DFT results

crystal; space group; method; conduction-band effective mass [mₑ]
Pb3O2(OH)2; R3c; r²SCAN, over all directions; 0.46